[HSE06] A-lanthanum(III) oxide, tin substituting for lanthanum (Sn_La), total spin moment of 0 μB in the +1 charge state and 1 μB in the 0 charge state, with a metastable structure in the +1 charge state (remark: one charge is never the lowest (negative U); the host also self-traps holes; such barriers missed their lab check, and real ones can be far lower): classical h⁺ capture barrier (CCD curve crossing, q_initial = 0) = 0.65 eV, Marcus hole-capture barrier, q = 0 = 0.38 eV
[r2SCAN] α-quartz silicon(IV) oxide, technetium substituting for silicon (Tc_Si), total spin moment of 4 μB in the -1 charge state and 3 μB in the -2 charge state (remark: such barriers missed their lab check, and real ones can be far lower): classical electron capture barrier at charge -1 from the configuration coordinate diagram = 0.11 eV, Marcus barrier height for electron trapping at the defect with charge -1 = 0.11 eV
[HSE06] wurtzite gallium mononitride, complex formed by lithium substituting for gallium and the beryllium interstitial (Li_Ga–Beᵢ), total spin moment of 1 μB in the +1 charge state and 0 μB in the 0 charge state (remark: it has rearranged away from the named sites; the same atoms are lower as another defect; such barriers missed their lab check, and real ones can be far lower): classical electron capture barrier at charge +1 from the configuration coordinate diagram = 1.90 eV, classical h⁺ capture barrier (CCD curve crossing, q_initial = 0) = 0.05 eV
[r2SCAN] boron nitride (BN) [F4̄3m], nitrogen antisite on the boron site (N_B), total spin moment of 1 μB in the -1 charge state and 0 μB in the -2 charge state, with a metastable structure in the -2 charge state (remark: such barriers missed their lab check, and real ones can be far lower): classical electron capture barrier at charge -1 from the configuration coordinate diagram = 0.10 eV, Marcus barrier height for electron trapping at the defect with charge -1 = 0.10 eV
[DD-r2SCAN] 3C-carborundum [F4̄3m], manganese substituting for silicon (Mn_Si), total spin moment of 2 μB in the +1 charge state and 3 μB in the 0 charge state (remark: from an extrapolated curve; such barriers missed their lab check, and real ones can be far lower): classical electron capture barrier at charge +1 from the configuration coordinate diagram = 0.67 eV
[r2SCAN] zinc-blende SiGe [F-43m], Ir on Si's site, an ordered alloy, net spin 0 μB at charge +1 and 1 μB at charge 0 (remark: from an extrapolated curve; such barriers missed their lab check, and real ones can be far lower): classical h⁺ capture barrier (CCD curve crossing, q_initial = 0) = 0.28 eV
[HISS] bixbyite In2O3 [Ia-3], N on O's site, net spin 0 μB at charge +1 and 1 μB at charge 0 (remark: one charge is never the lowest (negative U); a lower electronic state was found; one vibration describes it poorly; such barriers missed their lab check, and real ones can be far lower): classical electron capture barrier at charge +1 from the configuration coordinate diagram = 0.61 eV
[r2SCAN] diamond cubic elemental silicon, complex formed by the nitrogen interstitial and the oxygen interstitial (Nᵢ–Oᵢ), total spin moment of 0 μB in the +1 charge state and 1 μB in the 0 charge state (remark: one charge is never the lowest (negative U); one vibration describes it poorly; such barriers missed their lab check, and real ones can be far lower): classical h⁺ capture barrier (CCD curve crossing, q_initial = 0) = 0.01 eV